Simulation summary

We ran r²SCAN+rVV10 on a neutral Va_O center (site 1 of 4) in Re₃MoO₁₂ in P4/mmm, tetragonal (32-atom cell) and found that its density of states within about 0.4 eV of the Fermi level is 0.275 states/eV per atom.